| Compound | Symmetry | Functional | Mass density [g/cc] | Mean distance to the closest neighbouring atom [Å] | Unit cell dimension a [Å] | Lattice parameter c [Å] | Average distance from the Pt site to the atoms in its nearest-neighbour shell [Å] |
|---|---|---|---|---|---|---|---|
| Pt5CuAl4 | P4/mmm | DFT-r2SCAN | 13.43 | 2.620 | 3.177 | 14.04 | 2.802 |